With DFT-r2SCAN, we obtain for the (101) face of CuPS3 in P4_2/mnm (S-terminated, with Cu beneath) a displacement of surface sulfur atoms away from the middle of the slab of 0.02 Å.

Calculations on the (Hf(Ge) + v(Ge)) complex in α-quartz GeO2 with DFT-HSE06 (remark: Hf_Ge–v_Ge(-4) may not be converged; v_Ge(-4) may not be converged; v_Ge can rearrange into a lower defect) yield a pair binding energy (n-type limit, EF = Ec, energy released on pairing) of 1.45 eV.

Calculations on the (Be(B) + v(B)) complex in h-BN with DFT-HSE06 (remark: Be_B–v_B(-4) may not be converged; Be_B–v_B can rearrange into a lower defect; v_B(-3) may not be converged; v_B can rearrange into a lower defect) yield a pair binding energy (n-type limit, EF = Ec, energy released on pairing) of -1.49 eV.

With r²SCAN with HSE06 band edges, we obtain for the point defect Be(B) in PdB2O4 in I-42d (8d site (1.0, 0.25, 0.12), growth conditions most favorable to the defect) (remark: further charges may be stable) a defect formation enthalpy with the Fermi energy at midgap of 0.96 eV.

With r²SCAN with HSE06 band edges, we obtain for the point defect P(i) in CuPt-ordered In0.5Ga0.5P a charge-state transition level (+/0) referenced to the VBM of 0.58 eV, a charge-state transition level (+/0) under the CBM of 0.90 eV, a charge-state transition level (0/-) referenced to the VBM of 1.08 eV and a charge-state transition level (0/-) under the CBM of 0.41 eV.

With DFT-r2SCAN, we obtain for the (010) face of Sc9Te2 (scandium telluride) in Cmc2_1 (Sc-terminated, with Sc (out of 3 Sc), 2 Sc (out of 3 Sc) and Sc beneath) a displacement of surface scandium atoms away from the middle of the slab of -0.40 Å.

Calculations on the (110) face of zircon-type HoPO4 (terminated by 2 O, with HoP beneath, from the bulk band edges) with DFT-r2SCAN (remark: 4f levels left out) yield an electron affinity of 1.37 eV.

With DFT-r2SCAN, we obtain for the (110) face of CdZnSi2As4 in I-4 (As-terminated, with ZnSi beneath, from the bulk band edges) an electron affinity of 3.99 eV.

Calculations on Be on Al's site next to Si on Al's site in wurtzite AlN in P63mc with DFT-HSE06 yield a pair binding energy (p-type limit, EF = Ev, energy released on pairing) of 0.08 eV, a pair binding energy (EF = Ev + Eg/2, energy released on pairing) of 0.63 eV, a pair binding energy (n-type limit, EF = Ec, energy released on pairing) of 0.51 eV and a pair binding energy (neutral pair from neutral constituents, energy released on pairing) of 5.21 eV.

With DFT-r2SCAN, we obtain for the (001) face of Sc-Mg-In compound ScMg5In2 in Amm2 (terminated by 2 Mg, with MgIn beneath) a work function Φ of 3.62 eV.

Calculations on vanadium on the Ga site in ordered Ga0.5Al0.5F3 in R-3 with DFT-HSE06 yield a charge-state transition level (2+/+) referenced to the VBM of 1.23 eV, a charge-state transition level (2+/+) under the CBM of 7.70 eV, a charge-state transition level (+/0) referenced to the VBM of 3.42 eV, a charge-state transition level (+/0) under the CBM of 5.50 eV, a charge-state transition level (0/-) referenced to the VBM of 7.22 eV and a charge-state transition level (0/-) under the CBM of 1.71 eV.

With DFT-r2SCAN, we obtain for a random alloy of V5S3Se in I4/m a mean V–S NN distance of 2.48 Å and a mean V–Se NN distance of 2.58 Å.

Calculations on the point defect La(Sr) in Sr2TeF2 in I4/mmm (under the most favorable growth conditions for the defect) with r²SCAN with HSE06 band edges yield a defect formation enthalpy with the Fermi energy at midgap of -0.05 eV.

With r²SCAN with HSE06 band edges, we obtain for the point defect O(i) in Ca3WO6 (calcium tungsten oxide) in R-3 (remark: further charges may be stable) a free-to-bound emission linewidth at 300 K (hole capture in charge state -2) of 0.66 eV.

With r²SCAN with HSE06 band edges, we obtain for O vacancy in La4Bi2O9 in P1 (site 1a at 0.17 0.6 0.58) a number of unpaired spins in charge state +2 of 0.00, a number of unpaired spins in charge state +1 of 1, a number of unpaired spins in charge state 0 of 0.00 and a number of unpaired spins in charge state -2 of 0.00.

Calculations on the (Sc(Si) + C(i)) complex in 4H-SiC with DFT-HSE06 yield a total magnetization for charge state q = +1 of 0 Bohr magnetons, a total magnetization for charge state q = 0 of 1 Bohr magnetons, a total magnetization for charge state q = -1 of 0 Bohr magnetons and a total magnetization for charge state q = -2 of 1 Bohr magnetons.

With r²SCAN+rVV10 with HSE06 band edges, we obtain for the point defect F(Se) in Bi2Se2S in Pnma (4c site at fractional coordinates (0.22, 0.25, 0.3), growth optimized for forming this defect) a defect formation enthalpy with the Fermi energy at midgap of 0.21 eV.

With DFT-r2SCAN, we obtain for the (110) face of CdZnGe2As4 in I-4 (CdGeAs2-terminated, with As beneath and, on the other side, As-terminated, with ZnGe beneath) an average surface energy of 0.63 J m⁻² and a mean surface stress (fxx + fyy)/2 (tension positive) of 0.8 N/m.

With DFT-r2SCAN, we obtain for the (001) face of AlRuO4 (aluminum ruthenium oxide) in P2_1/c (terminated by 2 O, with AlRu beneath) a filled surface-state level above Ev of 0.17 eV and a mean tensile surface stress (τ11 + τ22)/2 of 1.6 N/m.

Calculations on the point defect Fe(Cu) in CuGaTeSe in Cc with DFT-HSE06 yield a charge-state transition level (+/0) referenced to the VBM of 0.81 eV and a charge-state transition level (+/0) under the CBM of 0.55 eV.

Calculations on the (Al(Si) + P(Si)) complex in HfSiO4 in I4_1/amd with DFT-HSE06 yield a metastable charge-state transition level (0/-) referenced to the VBM of 6.92 eV and a metastable charge-state transition level (0/-) under the CBM of 0.32 eV.

With r²SCAN+rVV10 with HSE06 band edges, we obtain for the point defect F(Se) in spinel Y2MgSe4 (under the most favorable growth conditions for the defect) a defect formation enthalpy with the Fermi energy at midgap of 0.33 eV.

Calculations on the (10-1) face of CrV3O9 (chromium vanadium oxide) in C2/c (O-terminated, with O beneath) with r²SCAN+U yield an average surface energy of 0.73 J m⁻², a filled surface-state level above Ev of 0.94 eV and a mean surface stress (fxx + fyy)/2 (tension positive) of -0.1 N/m.

With DFT-r2SCAN, we obtain for the neutral point defect v(B) in CrB4 (chromium boride) in Immm (B-rich conditions) an E_f of 2.77 eV.